When Na₄BaAs₂ (R3̄m) is calculated with HSE06, the formation energy is -0.69 eV/atom.